Calculated properties

| Formula | Space group | Functional | ΔE_f [eV atom⁻¹] |
|---|---|---|---|
| Ga₂W | Cmcm | DFT-r2SCAN | 0.1 |
| Sr2HgAs2 | Cmc21 | PET-MAD-S 1.6 (machine-learned potential) | -1.0 |